Formula	Case	Functional	Remark	Result
Pt solute at the (11-22)[1-100] symmetrical tilt grain boundary in hcp Ru	1 solute atom per 0.95 nm²	DFT-r2SCAN	not checked against measurements; the host has moments that may be an artifact	free-surface segregation energy from a substitutional site in bulk Ru (negative if bound) (solute at its most stable site on either fracture surface) -0.89 eV
Zn-segregated Ru(0001)/TiN(001) coincidence interface	areal solute density 1/1.01 nm⁻², commensurate 16:11 surface cells, θ = 4.3°, ε(TiN) = 3.1%, -0.2%	DFT-r2SCAN	not checked against measurements; an idealized interface, with no sites tried inside the TiN	free-surface segregation energy from a substitutional site in bulk Ru (negative if bound) (solute on the TiN fracture surface) 0.67 eV